Calculated properties

| compound | space group | system | method | remark | result |
|---|---|---|---|---|---|
| InGaZnO₄ (amorphous, quench rate = 270 K/ps) | - | In atom (bonded to 5 O; to 6 O without the defect; 2.36 Å from the defect) at an O vacancy (charge +2; the missing O was bonded to 2 In and 2 Zn; nearest metals In at 2.4 Å, Zn at 2.4 Å, In at 2.4 Å, Zn at 2.5 Å and Zn at 3.2 Å) | LAK on r²SCAN geometries | such values missed their lab check, which had only other elements; a learned potential made the glass | quadrupole coupling C_Q of ¹¹⁵In -286 MHz |
| the reaction NH* → H* + N* on Mo/Si-terminated tetragonal MoSi2(110) | - | - | RPBE//rev-vdW-DF2 | not checked against measurements | reaction energy (each species adsorbed separately) 0.23 eV |
| 4-layer stack of H-MoTe2 in AbA BcB CbC BaB stacking | - | stacking order: bottom → top, anions: uppercase | r²SCAN+rVV10 | not checked against measurements | valence band maximum relative to the vacuum above (at Γ) -5.041 eV; share of the valence band maximum on layer 1 from the bottom 5 %; share of the valence band maximum on layer 2 from the bottom 34 %; share of the valence band maximum on layer 3 from the bottom 47 %; share of the valence band maximum on layer 4 from the bottom 14 %; conduction band minimum relative to the vacuum above (at 0.60 of the way from Γ to K) -4.038 eV |
| Mo at the (112̄1)[11̄00] symmetric tilt grain boundary of hcp Ru | - | replacing Ru at the grain-boundary plane, solute density 1/0.84 nm⁻² | DFT-r2SCAN | this method missed its lab check | segregation energy from a substitutional site in bulk Ru (negative if bound) -0.13 eV |
| initially clean monoclinic ZrO₂(1̄11) with 5.3 HCl per nm² adsorbed | - | 1.33 nm² slab cell | r²SCAN+rVV10 | a rebuilt layer, which a real surface needn't reach | shift of the vacuum level from the unmodified surface (against the potential deep in the slab) 1.14 eV |
| SiH₃SiH₂SiH₂ adsorbate on Mo₅Si₃(110), Si-terminated | - | - | r²SCAN+rVV10//rev-vdW-DF2 | the same calculation in rev-vdW-DF2 missed its lab check; a bond is so stretched that an adsorbate may be little more than its pieces; some starts fell apart, so it may be short-lived | formation energy (against SiH4(g) and H2(g)) -1.90 eV |
| rutile TiO₂–ZrO₂ with (001) superlattice ordering | - | period: 2 + 2 cation planes, stress: zero, space group: I4̄ | DFT-PBEsol | not checked against measurements | lowest zone-center optical phonon (24-atom cell, no LO-TO splitting) 56 cm-1; highest zone-center optical phonon (24-atom cell, no LO-TO splitting) 784 cm-1 |
| gaseous TeH(tBu) | - | name: (tert-butyl)hydridotellurium | B2GP-PLYP-D3(BJ)//ωB97X-D3(BJ) | not checked against measurements | vertical ionization energy 7.99 eV; adiabatic ionization energy 7.93 eV; adiabatic electron affinity (the anion is in loosely held pieces) 0.16 eV; anion vertical detachment energy (the anion is in loosely held pieces) 2.11 eV |
| gas-phase DEA channel Si(SiH₃)Cl₃ + e⁻ → SiCl₃ + SiH₃⁻ | - | - | B2GP-PLYP-D3(BJ)//ωB97X-D3(BJ) | not checked against measurements | thermochemical threshold energy at 0 K 2.04 eV |
| cyclo[C(CH2)CCCHCH] adsorbed on Sc/Si-terminated ScSi(010) (axes c < a < b) | - | - | rev-vdW-DF2 | - | net Bader charge on the adsorbate -2.56 e; work function change on adsorption (one adsorbate per 1.16 nm²) 0.38 eV; highest harmonic wavenumber of the adsorbate 3101 cm-1 |
| OZn | - | vacancy–vacancy defect pair (V_O–V_Zn), charge +1, spin 1/2, about C1 symmetry, nucleus: O with 4 Zn at 1.96 to 1.98 Å, 3.02 Å from the atom with the most spin | DFT-HSE06 | - | principal ¹⁷O hyperfine value (smallest in size) 1.48 MHz; principal ¹⁷O hyperfine value (middle in size) 1.56 MHz; principal ¹⁷O hyperfine value (largest in size) -14.4 MHz; core-polarization part of the isotropic ¹⁷O hyperfine coupling 4.38 MHz |
| monoclinic ordered Hf₀.₅Zr₀.₅O₂ | #7 | Co at the Hf position, μ_tot(q = +1) = 4 μB, μ_tot(q = 0) = 5 μB, q = +1 in a metastable atomic configuration | DFT-r2SCAN | the same atoms are lower as another defect; may be a broken-symmetry spin state; a lower electronic state was found; the spin is unsure; such values missed their lab check | effective phonon energy (charge +1, along the +1/0 configuration coordinate) 24 meV; relaxation energy (charge 0, from the geometry of charge +1) 0.95 eV; Huang Rhys factor (charge 0, from the geometry of charge +1) 29; effective phonon energy (charge 0, along the +1/0 configuration coordinate) 26 meV; emission width at 0 K (electron capture at charge +1) 0.50 eV |